First-principles data

Compound	Symmetry	Case	Theory	Remark	Result
CdMnCl4	-	sheet, +1% uniaxial strain in its plane, at right angles to a shortest lattice vector	PBE+U	-	ionisation energy 7.26 eV
WSnO5	I4mm	-	CHGNet 0.3.0 (machine-learned potential)	without LO-TO splitting	ω_max(Γ) 930 cm-1